Calculated properties

## GaPTeSe3 in P1
r2SCAN+rVV10 results
remark: without LO-TO splitting
ω_max(Γ): 409 cm⁻¹

## InSbS4 in Imma
HSE06 results
high-frequency dielectric constant ε_∞: 6.25
RI: 2.50
Δn: 0.263
sub-bandgap reflectance: 0.184
α_e: 21.9 Å³ per formula unit

## calcium magnesium zinc oxide (CaMg14ZnO16) in P4/mmm
r²SCAN results
remark: without LO-TO splitting
ω_max(Γ): 659 cm⁻¹

## ZrVSi2O7 in C2
r2SCAN+U and HSE06 results
maximum thickness-shear electromechanical coupling coefficient k²: 1.0 %
maximum effective transverse piezoelectric stress constant of a clamped thin film: 0.44 C/m²
(e_31,f²/ε)_max: 2.5 GPa

## β-B2O3 in Cmc21
r²SCAN results
max. longitudinal piezo coefficient e: 0.75 C/m²
maximum longitudinal piezoelectric coefficient d_33*: 2.1 pC/N
largest shear component of the piezoelectric strain tensor: 4.3 pC/N
hydrostatic charge coefficient d_h (absolute value): 0.4 pC/N
longitudinal piezoelectric g constant maximised over direction: 36.1 mV m/N
(k_t²)_max: 2.5 %

## chalcopyrite CuAlS2
r²SCAN results
average linear coefficient of thermal expansion (CTE) at 1000 K: 9.7 ×10⁻⁶ K⁻¹
average linear coefficient of thermal expansion (CTE) at 1300 K: 9.8 ×10⁻⁶ K⁻¹

## NiU3O10 in P-1, at 600 K
r2SCAN+U results
intragranular κ_lat along the a axis (grain size 100 nm): 2.2 W m-1 K-1
grain-interior phonon thermal conductivity parallel to b at 100 nm grain size: 2.4 W m-1 K-1
lattice thermal conductivity along the c axis within a single 100 nm grain: 2.0 W m-1 K-1

## bismuth vanadium oxide (Bi4V2O11) in P-1, hole carriers
r2SCAN+SOC results
S at carrier concentration 1e+18 cm⁻³ and T = 900 K: 780 μV/K
S at carrier concentration 1e+19 cm⁻³ and T = 900 K: 582 μV/K
S at carrier concentration 1e+20 cm⁻³ and T = 900 K: 384 μV/K
S at carrier concentration 1e+21 cm⁻³ and T = 900 K: 188 μV/K

## ZnSnSbAs in I212121, temperature: 600 K
r2SCAN+rVV10 results
upper cut-off frequency enclosing 50% of the integrated spectral thermal conductivity κ(ω) for 100 nm grains: 46 cm⁻¹
upper cut-off frequency enclosing 90% of the integrated spectral thermal conductivity κ(ω) for 100 nm grains: 100 cm⁻¹

## In4GeS3 in I4/mmm, conduction-band electrons
r2SCAN+SOC results
remark: The undoped crystal's own electrons and holes change the coefficient by 10 μV/K or more up to 10²¹ per cm³ at 300 K, up to 10²¹ at 600 K and up to 10²¹ at 900 K, and the second set's often at heavier doping and lower temperature too. Those values hang on the overlap, and on giving electrons and holes the same relaxation time. r2SCAN can close a real gap. HSE06 gives these bands no gap
S at carrier concentration 1e+18 cm⁻³ and T = 600 K: -5 μV/K
S at carrier concentration 1e+19 cm⁻³ and T = 600 K: -5 μV/K
S at carrier concentration 1e+20 cm⁻³ and T = 600 K: -5 μV/K
S at carrier concentration 1e+21 cm⁻³ and T = 600 K: -3 μV/K

## lanthanum yttrium oxide (LaYO3) in P21/m, hole carriers
r2SCAN+SOC results
S at carrier concentration 1e+18 cm⁻³ and T = 600 K: 800 μV/K
S at carrier concentration 1e+19 cm⁻³ and T = 600 K: 602 μV/K
S at carrier concentration 1e+20 cm⁻³ and T = 600 K: 403 μV/K
S at carrier concentration 1e+21 cm⁻³ and T = 600 K: 206 μV/K

## M'-type TbTaO4
r²SCAN results
√⟨u²⟩ per Cartesian component for Tb at 0 K: 0.030 Å
√⟨u²⟩ per Cartesian component for Ta at 0 K: 0.026 Å
√⟨u²⟩ per Cartesian component for O at 0 K: 0.054 Å